Simulation summary

According to DFT (PBEsol), a neutral Sn-on-Fe antisite (next to 8 Fe and 3 Sn) in Fe5Sn (P-3m1) (36-atom cell) has a mean outward shift of the defect site's first shell of neighbours of 0.118 Å and a largest shift of a host atom of 0.266 Å.
According to DFT (r2SCAN), neutral Va_Mo (15-fold site) in NiMo9Si6 (C2) (32 atoms/cell) has a mean outward shift of the defect site's first shell of neighbours of -0.028 Å and a largest shift of a host atom of 0.203 Å.
At the DFT (r2SCAN) level, neutral Va_Mg in Ag2Pt5Mg (C2/m) (32 atoms/cell) shows a mean outward shift of the defect site's first shell of neighbours of -0.055 Å and a largest shift of a host atom of 0.065 Å.
According to DFT (r2SCAN), neutral Va_Zr (site 3 of 4) in Zr4Hf4CN7 (Cm) (48 atoms/cell) has a mean outward shift of the defect site's first shell of neighbours of 0.079 Å and a largest shift of a host atom of 0.116 Å.
At the DFT (r2SCAN) level, a neutral Ti-on-In antisite in Ti3InO (Cmcm) (30-atom cell) shows a mean outward shift of the defect site's first shell of neighbours of -0.049 Å and a largest shift of a host atom of 0.073 Å.
At the DFT (r2SCAN) level, neutral Va_Al in Al6GaBN8 (F-43m) (32 atoms/cell) shows a mean outward shift of the defect site's first shell of neighbours of 0.181 Å and a largest shift of a host atom of 0.297 Å.
At the DFT (r2SCAN) level, a neutral O vacancy (site 1 of 2) in CaBi2O6 (P42/mnm) (36-atom cell) shows a mean outward shift of the defect site's first shell of neighbours of 0.177 Å and a largest shift of a host atom of 0.374 Å.
According to DFT (r2SCAN), neutral La_Pd (site 3 of 3) in Pd4La3Ca3 (C2) (30 atoms/cell) has a mean outward shift of the defect site's first shell of neighbours of 0.176 Å and a largest shift of a host atom of 0.282 Å.